CsHF (space group C2/m) was studied in PET-MAD-S 1.6 (machine-learned potential), where its V/N equals 22.9 Å³/atom. Within PBEsol, LuCo3B2 (space group P6/mmm, #191) is found to have an out-of-plane (c-axis) ρλ product of 4.636 10⁻¹⁶ Ω m². SnHgSe2 (space group P63mc, #186) was studied in LDA, where its C44 equals 7.58 GPa and its Poisson's ratio from the Hill-averaged bulk and shear moduli equals 0.381. Within r2SCAN, Ga2Al2PSb3 (space group Fmm2, #42) is found to have a computed band gap of 0.76 eV. Cd3ZnSe4 (space group R3m) (at 1 GPa) was studied in HSE06, where its lattice parameter along the a axis equals 4.233 angstrom, its unit-cell parameter c equals 41.76 angstrom, its mass density equals 5.524 g/cc, its mean NN distance equals 2.571 angstrom, its d_min(Se–first shell) equals 2.452 angstrom and its longest Se bond length in the first coordination shell equals 2.641 angstrom. GeCu2O4 (space group C2/c, #15) (+2.4% uniaxial strain along [100]) was studied in HSE06, where its lattice parameter along the a axis equals 7.948 angstrom, its lattice constant b equals 7.949 angstrom, its unit-cell parameter c equals 9.653 angstrom, its mass density equals 5.746 g/cc, its mean NN distance equals 1.824 angstrom and its d_min(Cu–first shell) equals 1.952 angstrom. Pd5SiAs (space group P4/mmm, #123) was studied in r2SCAN, where its frequency of the lowest Γ-point optical mode (negative values denote imaginary frequencies) equals 80.25 1/cm. MgIn2SnAs4 (space group I-42m) (at 0.5 GPa) was studied in PBE0+SOC, where its frequency of the lowest Γ-point optical mode (negative values denote imaginary frequencies) equals 61.64 1/cm.